First-principles data

LAK on r2SCAN geometries gives an O atom (bonded to 1 In, 1 Ga and 1 Zn; 2.95 Å from the defect) at interstitial H (charge -1; as H on metal; nearest metals In at 1.8 Å, Ga at 2.7 Å, Zn at 2.8 Å, Ga at 3.1 Å and In at 3.3 Å) in low-density a-InGaZnO4 model with ρ = 4.75 g·cm⁻³ (remark: such values missed their lab check; a learned potential made the glass; usually not the lowest form at this charge) a ¹⁷O quadrupole coupling C_Q (eQV_zz/h) of 5.34 MHz.
RPBE on rescaled PBEsol geometries gives the step along [-12-10] on the (10-10) surface of Ru in P63/mmc (unreconstructed, terrace ending in a close pair of planes, one layer high, from the vicinal (30-31) surface with terraces 12.7 Å wide, second lowest-energy edge termination in PBEsol, whose least coordinated atom is Ru with 6 neighbours) (remark: the same calculation in r2SCAN+rVV10 missed its lab check) a formation energy per step-edge period of 597 meV and a step energy per unit length of 218.7 meV/Å.
r2SCAN+rVV10//rev-vdW-DF2 predicts that the reaction Al(N(CH3)2)2(acac)* → Al(N(CH3)2)(acac)* + N(CH3)2* on Al-terminated RuAl(100) (acac: acetylacetonate) (remark: this method puts whole depositions too far uphill) has a ΔEr (each adsorbed species calculated separately) of 0.03 eV.
r2SCAN+rVV10 gives the reaction O-Sn(NMe2)3* + H → O-Sn(NMe2)2* + HNMe2 (ligand's removal by a hydrogen atom; following O-H* + Sn(NMe2)4 → O-Sn(NMe2)3* + HNMe2; the grafted Sn is bonded to one O of the surface) on SiO2(101) surface (α-cristobalite) bearing 4.9 OH/nm² as single silanols (1.63 nm² slab cell) (remark: not checked against measurements; a barrierless path may exist; a lower path may exist; the surface has already gained unpaired spins) an activation barrier relative to the adsorbed state of 0.93 eV and an overall barrier height, largest energy difference between any state and a later, higher one, counting desorption of 0.93 eV.
RPBE//r2SCAN+rVV10 gives the reaction HI(g) → I(surface) + 1/2 H2(g) on clean Al(111) surface after uptake of 3.6 I atoms/nm² (lateral cell area of 0.83 nm²) (remark: r2SCAN+rVV10 missed its lab check) a mean ΔE_rxn from zero up to this coverage of -0.98 eV.
DFT-r2SCAN gives Cr on Ga's site in wurtzite GaN in P63mc (net spin 2 μB at charge +1 and 3 μB at charge 0) (remark: this method missed its lab check) a (0/+) charge transition level above the VBM of 1.81 eV and a (0/+) charge transition level below the CBM of 0.55 eV.
PBE0-D3(BJ)//ωB97X-D3(BJ) predicts that gaseous ZnMe2(NCMe) (name: (acetonitrile)dimethylzinc) (remark: not checked against measurements; the ion is at best metastable) has a VDE (anion) of 1.47 eV.
HSE06 on r2SCAN geometries gives an In atom (neighbours O at 2.09, 2.09, 2.10, 2.15 and 2.33 Å; nearest metal Zn at 3.11 Å; 4.37 Å from the defect) at an O vacancy (charge +1; the missing O was bonded to 4 In; nearest metals In at 1.9 Å, In at 2.0 Å, In at 2.5 Å, Zn at 2.9 Å and In at 3.0 Å) in a-In-Zn-O (cation ratio In:Zn = 1:2) (remark: not checked against measurements; a learned potential made the glass; it may ionize in a larger cell; this method's Ga and In couplings were 30 to 70% too small in two measured radicals; the isotropic part lacks core polarization; this form is never the stable one in HSE06) a ¹¹⁵In isotropic hyperfine coupling constant of 37.1 MHz, a smallest-magnitude eigenvalue of the In-115 hyperfine matrix of 36.3 MHz, a principal ¹¹⁵In hyperfine coupling constant of intermediate magnitude of 36.5 MHz and a ¹¹⁵In hyperfine interaction along the principal axis of strongest coupling of 38.4 MHz.
harmonic transition-state theory on rev-vdW-DF2 predicts that the reaction AlH(N(CH3)3)* → Al(N(CH3)3)* + H* on Al-terminated θ-CuAl2(001) (remark: this method missed its lab check on barriers; the surface itself rearranges) has a log10 kf(200 °C) in s⁻¹ of 9.0, a log10 kf(300 °C) in s⁻¹ of 9.6, a log10 kf(400 °C) in s⁻¹ of 10.1 and a log10(k_rev/s⁻¹) at 300 °C, per site at unit coverages of 10.5.
DFT-r2SCAN gives a vacancy of Ta in amorphous Ta2N (mean over sites) (remark: not checked against measurements; a learned potential made the glass; sites were chosen for an easy hop of the host's atom) a vacancy migration barrier via a neighboring Ta atom of 0.67 eV.
DFT-r2SCAN predicts that a vacant O site near the interface of SiO2 on 4H-SiC (0001) and (000-1) (2.6 Å into the amorphous SiO2 from interface 1, the Si face, (0001), of 4H-SiC against SiO2, at a site bonded to 2 Si, Fermi level at the VBM of 4H-SiC, against O2 molecules) (remark: one site in one model; the carrier is trapped on other atoms nearby; not checked against measurements) has a formation energy of the +1 charge state of 5.68 eV.
LAK on r2SCAN geometries predicts that an O atom (bonded to 2 In and 1 Zn at 2.00 to 2.18 Å) in a-InGaZnO (In:Ga:Zn = 3:1:2) (undefected host, quenched structure no. 5) (remark: such values missed their lab check; a learned potential made the glass) has a ¹⁷O quadrupole coupling C_Q (eQV_zz/h) of 4.12 MHz.
HSE06+rVV10 on r2SCAN+rVV10 geometries gives one Fe atom on free-standing pristine monolayer 1T-HfS2 (remark: the same calculation in r2SCAN+rVV10 missed its lab check; may not be converged) an ETS − E_free atom for penetration through the sheet of 0.44 eV.
ωB97M-V//ωB97X-D3(BJ) gives F⁺ fragment ion production via e⁻ + TeF2 → TeF + F⁺ + 2e⁻ in the gas phase (remark: not checked against measurements) a 0 K thermochemical threshold energy of 21.05 eV.
CCSD(T)//ωB97X-D3(BJ) gives F⁺ fragment ion production via e⁻ + LaF2 → LaF + F⁺ + 2e⁻ in the gas phase (remark: not checked against measurements) a 0 K thermochemical threshold energy of 23.88 eV.
DLPNO-CCSD(T)/CBS//B3LYP-D4 plus ωB97M-V/SMD solvation gives the aqueous-phase reaction of OH⁻ with SiH2(OH)-SiH2SiH3 (Si cluster model) that breaks the Si-Si bond (extra explicit waters: 3, etchant: 1 M, mechanism: associative) (remark: this method missed its lab check; in ωB97M-V/SMD it lies below a neighboring minimum, so is no barrier from that side) a ΔG‡ of TS2 (Si–Si scission, 25 °C) measured from the separated reactants of 15.8 kJ/mol.
DLPNO-CCSD(T)/CBS//B3LYP-D4 plus ωB97M-V/SMD solvation gives Si–O bond cleavage in SiH2(OH)–OSiH3 (HSQ cluster model) by H2O in aqueous solution (associative reaction in pure water with 3 more waters included explicitly) (remark: this method missed its lab check) a Gibbs energy of activation at 25 °C taken as the largest increase from the reactants or any preceding minimum of 94.2 kJ/mol and a decadic logarithm of the Eyring–Polanyi rate per bond in s⁻¹ at 25 °C in neat water of -3.7.
ωB97M-V//ωB97X-D3(BJ) gives the gas-phase dissociative ionization e⁻ + AlH(OEt) → AlH⁺ + OEt + 2 e⁻ (remark: not checked against measurements; a structure keeps a stray imaginary mode) a 0 K thermochemical threshold energy of 11.41 eV.
r2SCAN+rVV10 predicts that a slab model of the monoclinic ZrO2 (-101) surface (P21/c, free-standing, 8 cation layers) (peroxide-type oxygen adsorption on both sides, 3 O per side per 35 Å² cell) (remark: the same calculation in HSE06 missed its lab check; the k-mesh can miss a band edge) has a bulk-referenced ionization potential (average of the two surfaces) of 8.35 eV.
r2SCAN-D4//ωB97X-D3(BJ) predicts that gas-phase ligand exchange between PtCl2(CO)2 and AlH3 to form PtHCl(CO)2 and AlH2Cl (remark: not checked against measurements) has an enthalpy of reaction at 298 K of -136.9 kJ/mol.
DFT-r2SCAN gives Sn on the Al site (Sn_Al) in AlAs (charge state +1) a Sn–As interatomic distance (4 closest As neighbours) of 2.60 Å and a k_stretch(Sn–As) for the 4 nearest As atoms of 6.5 eV/Å².
rev-vdW-DF2 predicts that OH overlayer on δ-Ni2Si(100) with Ni termination (Miller indices for b < a < c) (simulation cell of 1.05 nm² in the surface plane) (remark: not checked against measurements; the surface itself rearranges) has an average formation energy per adsorbate at a coverage of 7.6 nm⁻², relative to gas-phase H2O and H2 of -0.51 eV, an average formation energy per adsorbate at a coverage of 9.6 nm⁻², relative to gas-phase H2O and H2 of -0.45 eV, an average formation energy per adsorbate at a coverage of 11.5 nm⁻², relative to gas-phase H2O and H2 of -0.40 eV and an average formation energy per adsorbate at a coverage of 13.4 nm⁻², relative to gas-phase H2O and H2 of -0.21 eV.
HSE06 on r2SCAN geometries predicts that a Zn atom (neighbours O at 1.95, 1.95, 1.97 and 2.02 Å; nearest metal Zn at 2.77 Å; 4.14 Å from the defect) at an O vacancy (charge +1; the missing O was bonded to 1 Ga and 2 Zn; nearest metals Ga at 1.7 Å, Zn at 1.9 Å, Zn at 2.3 Å, Ga at 3.0 Å and Ga at 3.5 Å) in amorphous Ga-Zn oxide (Ga:Zn = 1:2) (remark: not checked against measurements; a learned potential made the glass; the isotropic part lacks core polarization; this form is never the stable one in HSE06) has a zinc-67 isotropic hyperfine constant of 3.3 MHz, a smallest-magnitude principal value of the ⁶⁷Zn hyperfine tensor of 2.8 MHz, a principal ⁶⁷Zn HFCC (middle in magnitude) of 3.4 MHz and a principal ⁶⁷Zn hyperfine coupling constant of largest magnitude of 3.6 MHz.
PBE0-D3(BJ)//ωB97X-D3(BJ) predicts that the homogeneous gas-phase silylation step AlH(CH3)2 + SiH2Cl2 → AlH(SiHCl2)(CH3) + CH4 (remark: not checked against measurements) has an enthalpy of reaction at 298 K of -14.2 kJ/mol.
optB88-vdW//rev-vdW-DF2 gives the reaction TiBr4(gas) + 2 SiH4(gas) ⟶ TiSi2(solid) + 2 H2(gas) + 4 HBr(gas) (remark: this method missed its lab check, putting depositions too far uphill) an electronic energy of reaction of 3.47 eV, a ΔrG at 200 °C, pi = 1 bar for every gas of 1.68 eV, a ΔrG at 300 °C, pi = 1 bar for every gas of 1.34 eV and a ΔrG at 400 °C, pi = 1 bar for every gas of 1.00 eV.
r2SCAN-D4/SMD//B3LYP-D4 with no outer waters predicts that the replacement of H2O in [BF3(H2O)] by F⁻ to form [BF4]⁻ in aqueous solution (remark: the same calculation in ωB97M-V/SMD missed its lab check; the method's mean absolute error on like measurements is 8.8 log units) has a log10 of the complex formation constant at 25 °C of 25.2.
optB88-vdW//rev-vdW-DF2 gives Al/Mo(321) adlayer system with atomic Al (simulation cell of 1.11 nm² in the surface plane) (remark: not checked against measurements; lies above a mixture of thinner and denser layers in rev-vdW-DF2) an integral formation energy per adsorbate at 3.6 nm⁻², Al(s) reference of -1.38 eV, an integral formation energy per adsorbate at 7.2 nm⁻², Al(s) reference of -1.27 eV, an integral formation energy per adsorbate at 9.0 nm⁻², Al(s) reference of -1.18 eV, an integral formation energy per adsorbate at 11.7 nm⁻², Al(s) reference of -1.04 eV, an integral formation energy per adsorbate at 12.6 nm⁻², Al(s) reference of -0.98 eV and an integral formation energy per adsorbate at 14.4 nm⁻², Al(s) reference of -0.87 eV.
DFT-PBEsol gives AlN (wurtzite), Mg content 25% and Ta content 12.5% of cation sites ((0001) film, biaxial strain ε = 0%, one quasi-random cation arrangement in an Al30Mg12Ta6N48 cell) (remark: the same calculation in r2SCAN+rVV10 missed its lab check) an in-plane optical dielectric constant (perpendicular to c) of 5.19 and an ε∞,∥ of 5.63.
r2SCAN+rVV10 predicts that wurtzite Zn0.67Mg0.33O doped with 8.33% Be on the cation sites (zero stress, one Zn28Mg16Be4O48 special quasirandom structure (SQS)) has a mean atomic charge of Zn from Bader analysis of 1.27 e, a mean atomic charge of Mg from Bader analysis of 1.73 e, a mean atomic charge of Be from Bader analysis of 1.77 e and a mean atomic charge of O from Bader analysis of -1.47 e.
r2SCAN on HSE06 geometries gives H in an interstitial position neighboring a single vacancy (H_i–V_C) in cubic diamond (C) (charge -2, spin 1/2, about Cs symmetry, nucleus: C with 4 C at 1.48 to 1.55 Å, 1.48 Å from the atom with the most spin, mean of 2 alike, the lower in isotropic coupling's size of 2 such) an integrated spin magnetization in the atom's Voronoi volume of -0.006 electrons.
r2SCAN-D4//ωB97X-D3(BJ) gives H⁺ fragment ion production via e⁻ + CoH(CO)3 → Co(CO)3 + H⁺ + 2e⁻ in the gas phase (remark: not checked against measurements; the double hybrid and the other functionals disagree) a 0 K thermochemical threshold energy of 15.98 eV.
PBE0-D3(BJ)//ωB97X-D3(BJ) gives neutral loss of OAc on electron ionization of gaseous SiF3(OAc) (products: SiF3⁺ + OAc + 2 e⁻) (remark: not checked against measurements) a 0 K thermochemical threshold energy of 14.30 eV.